DFT (r2SCAN) gives tetragonal CdLaPO (space group P4/nmm) a density of 6.21 g cm⁻³, a decomposition energy (negative if stable) of 8 meV atom⁻¹ and a cohesive energy per atom of 4.79 eV atom⁻¹.

DFT (r2SCAN) predicts that tetragonal NiKO2 (space group I-42d) has a density of 3.66 g cm⁻³ and a cohesive energy per atom of 4.07 eV atom⁻¹.